DFT results

Task: estimate the LDA result for TiNiIn [P63/mmc, no. 194].
Answer: cell volume per atom 14.8 Å³/atom

Task: estimate the HSE result for Ir3Ga2Al [P4/mmm] (+1.5% biaxial strain in the (001) plane).
Answer: cell volume per atom 13.9 Å³/atom

Task: estimate the MACE-MPA-0 (machine-learned potential) result for Zn3CdHg2Se4Te2 [Cm].
Answer: cell volume per atom 29.1 Å³/atom

Q: What does r²SCAN give for CoPt3O6 [Cmmm, no. 65] (at 8 GPa) (remark: not the ground state)?
A: The cell volume per atom is 10.8 Å³/atom.